Simulation summary

We ran DD-PBE0 on HSE06 geometries on an Al vacancy in α-aluminium oxide (charge +2, spin 3/2, about C1 symmetry, nucleus: Al with 6 O at 1.82 to 2.00 Å, 3.49 Å from the atom with the most spin) (remark: a lower, rearranged state exists; the state is in doubt) and found that its Voronoi spin population of the atom is -0.009 electrons. When a Zn–Zn defect pair (Zn_Si–Zn_Si) in Si (elemental silicon) (charge +1, spin 1/2, about C2h symmetry, nucleus: Si with 3 Si at 2.33 to 2.36 Å and 1 Zn at 2.41 Å, 4.05 Å from the atom with the most spin, mean of 4 alike) is calculated with DD-PBE0 on HSE06 geometries (remark: probably depends on the cell's size; sensitive to the k-mesh), the Voronoi spin population of the atom is 0.030 electrons. When interstitial Mo in monoclinic hafnium dioxide (charge +2, spin 1, about Ci symmetry, nucleus: Mo with 6 O at 2.05 to 2.37 Å and 2 Hf at 2.56 Å, part of the defect and with the most spin) is calculated with DD-PBE0 on HSE06 geometries (remark: the ground state is unsure), the Voronoi spin population of the atom is 1.547 electrons. We ran HSE06 hybrid DFT on a Zn dopant on a Si site in β-trisilicon tetranitride (charge -1, spin 1/2, about Cs symmetry, nucleus: Si with 4 N at 1.73 to 1.74 Å, 3.34 Å from the atom with the most spin, mean of 2 alike) and found that its Voronoi spin population of the atom is 0.000 electrons and its d-orbital spin population in the atom's PAW sphere is 0.001 electrons. We ran DD-PBE0 on HSE06 geometries on a B–vacancy defect pair (B_Ge–V_Si) in zinc blende Si₀.₅Ge₀.₅ in No. 216 (an ordered alloy, charge 0, spin 1/2, about Cs symmetry, nucleus: Si with 4 Ge at 2.39 to 2.43 Å, 5.95 Å from the atom with the most spin, mean of 2 alike) and found that its Voronoi spin population of the atom is 0.031 electrons. When an O–vacancy defect pair (O_C–V_Si) in 4H-carborundum in No. 186 (4H polytype, charge +1, spin 3/2, on the hexagonal site of C and the quasi-cubic site of Si, about Cs symmetry, nucleus: Si with 4 C at 1.83 to 1.89 Å, 1.83 Å from the atom with the most spin, mean of 2 alike) is calculated with r2SCAN on HSE06 geometries (remark: a state with opposed spins is lower; not HSE06's ground state), the Voronoi spin population of the atom is 0.006 electrons. When a F–Sn defect pair (F_O–Sn_Si) in α-quartz silicon dioxide (charge 0, spin 1/2, about C1 symmetry, nucleus: Si with 4 O at 1.59 to 1.62 Å, 3.31 Å from the atom with the most spin) is calculated with r2SCAN on HSE06 geometries, the Voronoi spin population of the atom is 0.005 electrons. We ran r2SCAN on HSE06 geometries on a Mg dopant on a Sn site in rutile stannic oxide in No. 136 (charge 0, spin 1, about C2v symmetry, nucleus: Sn with 6 O at 2.01 to 2.08 Å, 4.68 Å from the atom with the most spin, mean of 2 alike) and found that its Voronoi spin population of the atom is -0.001 electrons. We ran HSE06 hybrid DFT on a Cu dopant on a Zr site in monoclinic zirconium oxide in No. 14 (charge 0, spin 1/2, about C1 symmetry, nucleus: Zr with 7 O at 2.08 to 2.18 Å, 2.08 Å from the atom with the most spin) and found that its Voronoi spin population of the atom is -0.019 electrons, its s-orbital spin population in the atom's PAW sphere is -0.003 electrons, its integrated p spin density inside the atomic PAW sphere is -0.001 electrons and its d-orbital spin population in the atom's PAW sphere is -0.015 electrons. When a Sn dopant on a Si site in Si₂N₂O (disilicon dinitride oxide) in No. 36 (charge -1, spin 1/2, about C1 symmetry, nucleus: Si with 1 O at 1.64 Å and 3 N at 1.66 to 1.72 Å, 3.09 Å from the atom with the most spin) is calculated with PBEsol on HSE06 geometries (remark: this charge is never the stable one), the Voronoi spin population of the atom is 0.007 electrons. We ran DD-PBE0 on HSE06 geometries on a Hf vacancy in zircon-type hafnium orthosilicate (charge -1, spin 1/2, about C1 symmetry, nucleus: Hf with 8 O at 2.09 to 2.28 Å, 4.23 Å from the atom with the most spin) (remark: this charge is never the stable one) and found that its Voronoi spin population of the atom is 0.000 electrons.